Computed values

According to PET-OMat-S (machine-learned potential), RbTlCuAuI4 (space group #5) (-1% axial strain in the [100] direction) has an energy relative to the unstrained cell of 0.154 meV/atom and a uniaxial stress, positive in tension of -0.116 GPa. At the rMS-RPBEl level, sodium cadmium nitride (Na4CdN2) (space group #166) (remark: doubtful: it includes the strain energy of another functional's geometry) shows an energy of formation of 0.28 eV/atom.